First-principles data

formula	space group	case	functional	remark	volume [Å³ per atom]
CoGeNiSi	Pmm2	-2% biaxial strain parallel to (100)	DFT (PBEsol)	-	11.7
Cd3STe5Zn3	P3m1	-	DFT (PBEsol)	-	29.5
ordered Ga0.2Al0.8As	Cm	uniaxially strained by -3% along [001]	GFN1-xTB (tight binding)	-	21.8
Al5CuIr	P-6m2	-	DFT (PBE)	doubtful: the k-mesh, or the interpolation on it, may be too coarse	15.3
ordered Sc0.875In0.125N	C2/m	+0.5% biaxial strain parallel to (010)	DFT (PBE)	-	11.8
CsI3Sr	Cm	-	DFT (PBEsol)	-	51.7
C3GeRu4	R3m	-	DFT (PBEsol)	-	12.4
Ge5P6Si	Cm	-	PBE+D3(BJ)	-	19.6
NbO8Ti2W	Cm	-0.5% biaxial strain parallel to (001)	DFT (r2SCAN)	-	12.3
ordered InP0.5As0.5	P3m1	uniaxially strained by -1.5% along [0001]	DFT (PBEsol)	-	26.5
Ga6PSb5	Cm	-	DFT (r2SCAN)	-	27.3
ordered Al0.5In0.5Sb0.625As0.375	P3m1	-	PET-OMat-S (machine-learned potential)	-	30.7